1. Sc4AuAg3 (space group P4/mmm): MS0 computed band-gap energy 0.00 eV
2. B4PAsSb2 (space group Amm2): HSE06 hybrid DFT computed band-gap energy 1.31 eV